First-principles data

[GW (G₀W₀@PBEsol)] Al4Te2SeS in P3m1: theoretical band gap E_g = 1.6 eV
[PBE0] ZnMg3O4 in P4/mmm: theoretical band gap E_g = 5.2 eV
[PBE+D3(BJ)] Cd4Te3Se in P-43m, -1.5% biaxial strain in the (111) plane: ΔE vs. the undeformed cell = 3.208 meV/atom, avg. in-plane stress (+ = tension) = -1.026 GPa
[PET-OMAD-S+D3(BJ) (machine-learned potential)] Ga2InYN4 in R3m: cell volume per atom = 11 A^3/atom
[GGA-PBEsol] TaWRu2 in Pmmm: bulk modulus = 297 GPa
[PET-OMat-S (machine-learned potential)] ScNbO4 in P-4m2: cell volume per atom = 11 A^3/atom
[GGA-PBEsol] 2H-NiAgO2 in P63/mmc, in the AuNiO2 lattice: magnetic moment = 0.2 μ_B/atom
[GGA-PBE] CdAg2 in Immm, +1.2% (001) biaxial strain: theoretical band gap E_g = 0.0 eV
[GGA-PBE] SnPb in R-3m: cell volume per atom = 30 A^3/atom
[RPBE] Pd6Ge2Si in P-6, -3.6% (0001) biaxial strain: DOS within ~0.2 eV of E_F = 0.233 states/eV per atom
[PBEsol+D3] GeO2 in C2/c: electron effective mass = 0.51 m_e
[SevenNet-0 (machine-learned potential)] W3VGe4Si4 in Imm2, under an applied pressure of 2.5 GPa: cell volume per atom = 14 A^3/atom
[SevenNet-l3i5 (machine-learned potential)] NiPt2Co in Cm: cell volume per atom = 13 A^3/atom
[GGA-PBE] GaCuSi in F-43m, in the AgGaSi lattice: DOS within ~0.2 eV of E_F = 0.326 states/eV per atom, Fermi velocity averaged over the Fermi surface = 8.852 10⁵ m/s
[DFT-LDA] TaNbCo6 in P4/mmm: cell volume per atom = 11 A^3/atom
[GGA-PBE] Ti3Si3N8 in R3: harmonic average of the effective mass of holes over crystal directions = 1.603 m_e